crystal, symmetry, functional, result
Sc2Ni3Pt3, Pmmm, r²SCAN, plasma frequency 3.98 eV; Fermi velocity vF (rms) 4.00 ×10⁵ m/s; resistivity–mean free path product (ρλ) 15.1 ×10⁻¹⁶ Ω m²; smallest intraband plasma frequency 3.30 eV; Drude plasma energy (maximum over directions) 4.37 eV; ρ0λ along the best axis 12.8 ×10⁻¹⁶ Ω m²
Fe9Cu9S16, P-42m, r²SCAN, plasma frequency 0.47 eV; Fermi velocity vF (rms) 0.68 ×10⁵ m/s; resistivity–mean free path product (ρλ) 171 ×10⁻¹⁶ Ω m²; smallest intraband plasma frequency 0.43 eV; Drude plasma energy (maximum over directions) 0.53 eV; ρ0λ along the best axis 139 ×10⁻¹⁶ Ω m²
Co12Ho2P7, P-6, r²SCAN, plasma frequency 1.44 eV; Fermi velocity vF (rms) 1.51 ×10⁵ m/s; resistivity–mean free path product (ρλ) 37.9 ×10⁻¹⁶ Ω m²; smallest intraband plasma frequency 1.14 eV; Drude plasma energy (maximum over directions) 1.91 eV; ρ0λ along the best axis 20.6 ×10⁻¹⁶ Ω m²
GaPdRh2Sc4, R-3m, r²SCAN, plasma frequency 4.82 eV; Fermi velocity vF (rms) 5.66 ×10⁵ m/s; resistivity–mean free path product (ρλ) 12.6 ×10⁻¹⁶ Ω m²; smallest intraband plasma frequency 4.60 eV; Drude plasma energy (maximum over directions) 4.93 eV; ρ0λ along the best axis 12.1 ×10⁻¹⁶ Ω m²
BaSrCu2Sn4, Amm2, r²SCAN, plasma frequency 4.08 eV; Fermi velocity vF (rms) 6.71 ×10⁵ m/s; resistivity–mean free path product (ρλ) 21.3 ×10⁻¹⁶ Ω m²; smallest intraband plasma frequency 2.34 eV; Drude plasma energy (maximum over directions) 4.78 eV; ρ0λ along the best axis 16.3 ×10⁻¹⁶ Ω m²
Na2FePdO4, P2/m, r2SCAN+U, plasma frequency 0.41 eV; Fermi velocity vF (rms) 1.37 ×10⁵ m/s; resistivity–mean free path product (ρλ) 444 ×10⁻¹⁶ Ω m²; smallest intraband plasma frequency 0.22 eV; Drude plasma energy (maximum over directions) 0.49 eV; ρ0λ along the best axis 328 ×10⁻¹⁶ Ω m²
Sn5Au6Nd3, Pmmn, r²SCAN, plasma frequency 3.30 eV; Fermi velocity vF (rms) 5.27 ×10⁵ m/s; resistivity–mean free path product (ρλ) 25.5 ×10⁻¹⁶ Ω m²; smallest intraband plasma frequency 2.31 eV; Drude plasma energy (maximum over directions) 4.30 eV; ρ0λ along the best axis 16.0 ×10⁻¹⁶ Ω m²
In5Te, Cmmm, r²SCAN, plasma frequency 4.98 eV; Fermi velocity vF (rms) 8.57 ×10⁵ m/s; resistivity–mean free path product (ρλ) 17.8 ×10⁻¹⁶ Ω m²; smallest intraband plasma frequency 4.57 eV; Drude plasma energy (maximum over directions) 5.23 eV; ρ0λ along the best axis 16.4 ×10⁻¹⁶ Ω m²
PdNi3Ti2HfAs4, Pm, r²SCAN, plasma frequency 0.95 eV; Fermi velocity vF (rms) 1.87 ×10⁵ m/s; resistivity–mean free path product (ρλ) 111 ×10⁻¹⁶ Ω m²; smallest intraband plasma frequency 0.64 eV; Drude plasma energy (maximum over directions) 1.16 eV; ρ0λ along the best axis 74.9 ×10⁻¹⁶ Ω m²
Ni5Se8, F-43m, r²SCAN, plasma frequency 2.94 eV; Fermi velocity vF (rms) 3.35 ×10⁵ m/s; resistivity–mean free path product (ρλ) 20.8 ×10⁻¹⁶ Ω m²
GaIrBa2N, P4/mmm, r2SCAN+rVV10, plasma frequency 3.36 eV; Fermi velocity vF (rms) 4.94 ×10⁵ m/s; resistivity–mean free path product (ρλ) 23.0 ×10⁻¹⁶ Ω m²; smallest intraband plasma frequency 2.99 eV; Drude plasma energy (maximum over directions) 4.00 eV; ρ0λ along the best axis 16.7 ×10⁻¹⁶ Ω m²
Ru4CaB4, P42/n, r²SCAN, plasma frequency 2.22 eV; Fermi velocity vF (rms) 1.71 ×10⁵ m/s; resistivity–mean free path product (ρλ) 19.0 ×10⁻¹⁶ Ω m²; smallest intraband plasma frequency 1.98 eV; Drude plasma energy (maximum over directions) 2.62 eV; ρ0λ along the best axis 14.9 ×10⁻¹⁶ Ω m²
PdMgSm, P-62m, r²SCAN, plasma frequency 3.23 eV; Fermi velocity vF (rms) 3.38 ×10⁵ m/s; resistivity–mean free path product (ρλ) 17.6 ×10⁻¹⁶ Ω m²; smallest intraband plasma frequency 2.87 eV; Drude plasma energy (maximum over directions) 3.84 eV; ρ0λ along the best axis 12.6 ×10⁻¹⁶ Ω m²
Ir2Ca3C, C2/c, r²SCAN, plasma frequency 3.49 eV; Fermi velocity vF (rms) 4.31 ×10⁵ m/s; resistivity–mean free path product (ρλ) 19.0 ×10⁻¹⁶ Ω m²; smallest intraband plasma frequency 1.73 eV; Drude plasma energy (maximum over directions) 5.48 eV; ρ0λ along the best axis 8.18 ×10⁻¹⁶ Ω m²
AgPt12Sb3, P4/mmm, r²SCAN, plasma frequency 2.20 eV; Fermi velocity vF (rms) 2.79 ×10⁵ m/s; resistivity–mean free path product (ρλ) 31.1 ×10⁻¹⁶ Ω m²; smallest intraband plasma frequency 1.99 eV; Drude plasma energy (maximum over directions) 2.30 eV; ρ0λ along the best axis 30.0 ×10⁻¹⁶ Ω m²
Rh3Te2, Cmcm, r²SCAN, plasma frequency 3.63 eV; Fermi velocity vF (rms) 3.82 ×10⁵ m/s; resistivity–mean free path product (ρλ) 16.9 ×10⁻¹⁶ Ω m²; smallest intraband plasma frequency 3.02 eV; Drude plasma energy (maximum over directions) 4.59 eV; ρ0λ along the best axis 10.6 ×10⁻¹⁶ Ω m²
Al3Mg9Sr, C2/m, r²SCAN, plasma frequency 4.63 eV; Fermi velocity vF (rms) 7.21 ×10⁵ m/s; resistivity–mean free path product (ρλ) 17.9 ×10⁻¹⁶ Ω m²; smallest intraband plasma frequency 4.00 eV; Drude plasma energy (maximum over directions) 5.51 eV; ρ0λ along the best axis 13.8 ×10⁻¹⁶ Ω m²
La4RuAg, F-43m, r²SCAN, plasma frequency 1.24 eV; Fermi velocity vF (rms) 1.35 ×10⁵ m/s; resistivity–mean free path product (ρλ) 46.2 ×10⁻¹⁶ Ω m²
In3Cu2RhMg3, P-62m, r²SCAN, plasma frequency 5.13 eV; Fermi velocity vF (rms) 7.48 ×10⁵ m/s; resistivity–mean free path product (ρλ) 15.4 ×10⁻¹⁶ Ω m²; smallest intraband plasma frequency 4.42 eV; Drude plasma energy (maximum over directions) 5.44 eV; ρ0λ along the best axis 14.2 ×10⁻¹⁶ Ω m²
BiPb2Tl3Se6, C2/m, r2SCAN+rVV10, plasma frequency 3.42 eV; Fermi velocity vF (rms) 5.32 ×10⁵ m/s; resistivity–mean free path product (ρλ) 23.6 ×10⁻¹⁶ Ω m²; smallest intraband plasma frequency 3.34 eV; Drude plasma energy (maximum over directions) 3.49 eV; ρ0λ along the best axis 22.3 ×10⁻¹⁶ Ω m²
Y8Ge3BiTe4, R-3m, r2SCAN+rVV10, plasma frequency 2.74 eV; Fermi velocity vF (rms) 7.01 ×10⁵ m/s; resistivity–mean free path product (ρλ) 46.4 ×10⁻¹⁶ Ω m²; smallest intraband plasma frequency 2.68 eV; Drude plasma energy (maximum over directions) 2.77 eV; ρ0λ along the best axis 45.7 ×10⁻¹⁶ Ω m²
Sc3BSb, Pm-3m, r²SCAN, plasma frequency 3.01 eV; Fermi velocity vF (rms) 3.62 ×10⁵ m/s; resistivity–mean free path product (ρλ) 20.4 ×10⁻¹⁶ Ω m²
NbTi3, I4/mmm, r²SCAN, plasma frequency 3.99 eV; Fermi velocity vF (rms) 3.02 ×10⁵ m/s; resistivity–mean free path product (ρλ) 10.5 ×10⁻¹⁶ Ω m²; smallest intraband plasma frequency 3.89 eV; Drude plasma energy (maximum over directions) 4.18 eV; ρ0λ along the best axis 10.4 ×10⁻¹⁶ Ω m²
AgSr2GeSi2, Fmmm, r²SCAN, plasma frequency 1.61 eV; Fermi velocity vF (rms) 4.46 ×10⁵ m/s; resistivity–mean free path product (ρλ) 86.1 ×10⁻¹⁶ Ω m²; smallest intraband plasma frequency 1.27 eV; Drude plasma energy (maximum over directions) 2.02 eV; ρ0λ along the best axis 57.9 ×10⁻¹⁶ Ω m²
InZnMg2, P4/mmm, r²SCAN, plasma frequency 8.97 eV; Fermi velocity vF (rms) 13.4 ×10⁵ m/s; resistivity–mean free path product (ρλ) 8.49 ×10⁻¹⁶ Ω m²; smallest intraband plasma frequency 8.93 eV; Drude plasma energy (maximum over directions) 8.99 eV; ρ0λ along the best axis 8.45 ×10⁻¹⁶ Ω m²
AgPd5Y2, Pbam, r²SCAN, plasma frequency 4.17 eV; Fermi velocity vF (rms) 7.98 ×10⁵ m/s; resistivity–mean free path product (ρλ) 23.5 ×10⁻¹⁶ Ω m²; smallest intraband plasma frequency 3.95 eV; Drude plasma energy (maximum over directions) 4.29 eV; ρ0λ along the best axis 22.5 ×10⁻¹⁶ Ω m²
SrZnGa2Ge, Imm2, r²SCAN, plasma frequency 3.87 eV; Fermi velocity vF (rms) 7.60 ×10⁵ m/s; resistivity–mean free path product (ρλ) 26.6 ×10⁻¹⁶ Ω m²; smallest intraband plasma frequency 2.91 eV; Drude plasma energy (maximum over directions) 4.65 eV; ρ0λ along the best axis 19.3 ×10⁻¹⁶ Ω m²
Rh4Ni3SrO12, Im-3, r2SCAN+U, plasma frequency 1.81 eV; Fermi velocity vF (rms) 1.95 ×10⁵ m/s; resistivity–mean free path product (ρλ) 31.8 ×10⁻¹⁶ Ω m²; spin polarization P of the electric current 100 %
Al2CoNb, P4/mmm, r²SCAN, plasma frequency 4.27 eV; Fermi velocity vF (rms) 5.01 ×10⁵ m/s; resistivity–mean free path product (ρλ) 14.6 ×10⁻¹⁶ Ω m²; smallest intraband plasma frequency 2.58 eV; Drude plasma energy (maximum over directions) 4.90 eV; ρ0λ along the best axis 11.2 ×10⁻¹⁶ Ω m²
Sn2NbSc3C2, P3m1, r²SCAN, plasma frequency 3.64 eV; Fermi velocity vF (rms) 3.73 ×10⁵ m/s; resistivity–mean free path product (ρλ) 17.1 ×10⁻¹⁶ Ω m²; smallest intraband plasma frequency 1.63 eV; Drude plasma energy (maximum over directions) 4.31 eV; ρ0λ along the best axis 12.9 ×10⁻¹⁶ Ω m²
ZnFeV, P3m1, r²SCAN, plasma frequency 3.97 eV; Fermi velocity vF (rms) 3.80 ×10⁵ m/s; resistivity–mean free path product (ρλ) 12.8 ×10⁻¹⁶ Ω m²; smallest intraband plasma frequency 3.62 eV; Drude plasma energy (maximum over directions) 4.58 eV; ρ0λ along the best axis 10.5 ×10⁻¹⁶ Ω m²
Al2AgSc2, P4/mbm, r²SCAN, plasma frequency 3.23 eV; Fermi velocity vF (rms) 3.38 ×10⁵ m/s; resistivity–mean free path product (ρλ) 17.2 ×10⁻¹⁶ Ω m²; smallest intraband plasma frequency 2.94 eV; Drude plasma energy (maximum over directions) 3.76 eV; ρ0λ along the best axis 13.3 ×10⁻¹⁶ Ω m²